When monoclinic ordered AlAs0.75Sb0.25 (space group Cm, monoclinic) ((010) in-plane biaxial strain of +1%) is calculated with PBEsol, the hole mass (harmonic mean over directions) is 0.198 m_e. When tetragonal AsCaFe2P (space group I4mm, tetragonal) is calculated with PBE, the density of states within about 0.2 eV of the Fermi level is 0.449 states/eV per atom. We ran PBEsol0 on tetragonal ordered Sc0.5Ga0.5YN2 (space group P-42m, tetragonal) and found that its theoretical band gap is 2.35 eV. We ran PBE on hexagonal pentaniobium trisilicide (space group P6_3/mcm, hexagonal) and found that its density of states within about 0.4 eV of the Fermi level is 0.706 states/eV per atom.